First-principles data

Ca3Zn5Ru2O12 (space group R32) was studied in SevenNet-l3i5 (machine-learned potential), where its max. Γ phonon freq. (computed cell) equals 663.8 1/cm.
Within r2SCAN+rVV10, an ultrathin sheet of Nb4GeSe8 (space group C2/m) (2 layers) is found to have an energy of cleavage of 0.45 J/m2.
A neutral Sn vacancy in Ra2Sn (space group Fm-3m) (24-atom cell) was studied in MS-PBEl, where its theoretical largest spacing between adjacent energy levels near the Fermi level equals 0.201 eV and its theoretical energy of the lowest unoccupied state relative to the highest occupied state equals 0.000 eV.
The (10-10) surface of SiSn (space group P-3m1) (7.3 Å film, hydrogen-capped) was studied in LDA (remark: doubtful: it includes the strain energy of another functional's geometry), where its E_surf with the bulk solid and H2 molecules as reference states equals 0.175 J/m2.
BaLaAl2O6 (space group Fm-3m) was studied in MS-B86bl, where its density of electronic states g(E) within roughly 0.4 eV on either side of the Fermi level equals 0.623 states/eV per atom.
Within r²SCAN, NbW2AlN4 (space group P3m1) is found to have a volume of 11.7 Å³ per atom.
W7Mo5(100) surface (space group C2/m) (13.3 Å film) was studied in HSE06 (remark: doubtful: it includes the strain energy of another functional's geometry), where its specific surface energy equals 3.53 J/m2.
Within HSE03, strontium zincate(100) surface (space group Pnma) (11.6 Å film) (remark: doubtful: the cells may differ in a second way, such as a distortion that only some of them made, so their differences needn't come from the stated change) is found to have an EA of 3.49 eV.
Within HSE06, In substituting for Cu (In_Cu) in chalcopyrite copper aluminium disulphide (1 in 8) is found to have a theoretical largest spacing between adjacent energy levels near the Fermi level of 1.435 eV and a theoretical energy of the lowest unoccupied state relative to the highest occupied state of 1.435 eV. Experiment gives undoped CuAlS2 (chalcopyrite, I-42d) a band gap of 3.5 eV.
PtPd2Ge4(10-11) surface (space group R-3m) (13.5 Å film) was studied in GGA-PBEsol, where its specific surface energy equals 0.90 J/m2.
As substituting for P (As_P) (site 3 of 3) in Al4NP3 (space group R3m) (1 in 12) was studied in PBEsol+D3(BJ) (remark: doubtful: it includes the strain energy of another functional's geometry), where its ΔE_sub equals 0.52 eV.
Within GGA-PBEsol, a neutral S-on-Se antisite (S_Se) (site 1 of 4) in ordered Cd0.125Hg0.875S0.5Se0.5 (space group Pm) (32-atom cell) is found to have a theoretical energy of the lowest unoccupied state relative to the highest occupied state of 0.000 eV.
alpha-sodium monouranate(100) surface (5.7 Å film) was studied in GGA-PBEsol, where its specific surface energy equals 0.52 J/m2.
A neutral interstitial H atom (H_i) in HfPt6Cu (space group P4/mmm) (32-atom cell, from the pure elements) was studied in GGA-PBEsol, where its formation energy equals 0.07 eV.
Zn substituting for In (Zn_In) (site 6 of 7) in In7P5Sb2 (space group Cm) (1 in 21) was studied in r²SCAN (remark: doubtful), where its total magnetic moment per cell equals 0.110 Bohr magnetons and its highest spin magnetic moment among all atomic sites equals 0.017 Bohr magnetons.
Ag substituting for Cd in CdZn2Se3 (space group I-4m2) (1 in 5) was studied in TM (remark: doubtful: it includes the strain energy of another functional's geometry), where its ΔE_sub equals 1.79 eV.
Within HSE06, O substituting for C (O_C) (next to 2 Hf and 4 Ti) in Ti3Hf2C2N3 (space group C2) (1 in 10) (remark: doubtful: it includes the strain energy of another functional's geometry) is found to have a ΔE_sub of -3.02 eV.
Within HSE06, H substituting for O (H_O) in Sc3SnO (space group Pm-3m) (1 in 8) is found to have a ΔE_sub of 4.20 eV.
Pt substituting for Cu (Pt_Cu) (next to 3 Ga and 6 La) in LaCuGa (space group P31m) (1 in 18) was studied in r²SCAN, where its ΔE_sub equals -2.13 eV.
An ultrathin sheet of HfPtS3Se (space group Pm) (2 layers) was studied in rVV10, where its electron effective mass equals 0.43 m_e.
Within GGA-PBEsol, the (10-10) surface of Y3MnAl3Si2 (space group P-62m) (11.8 Å film) (remark: not the ground state) is found to have a mean distance to the closest neighbouring atom of 2.688 Å, a distance between the top and bottom atomic planes of the slab of 10.67 Å and a shortest interatomic distance of 2.600 Å.
Au substituting for Zn (Au_Zn) (site 2 of 6) in MgZn6Se5Te2 (space group R3m) (1 in 18) was studied in GGA-PBEsol, where its ΔE_sub equals 1.27 eV.
Within GGA-PBEsol, Ti3Ni4As4 (space group I-42m) is found to have a theoretical largest spacing between adjacent energy levels near the Fermi level of 0.827 eV and a theoretical energy of the lowest unoccupied state relative to the highest occupied state of 0.827 eV.
Sb substituting for Ga (Sb_Ga) in 3R-silver gallate (1 in 7) was studied in r²SCAN, where its lattice parameter along the a axis equals 3.008 Å, its unit-cell parameter c equals 19.37 Å, its average distance from the dopant site to its 6 nearest neighbors equals 2.020 Å and its lattice volume change on a per-atom basis equals 5.147 %.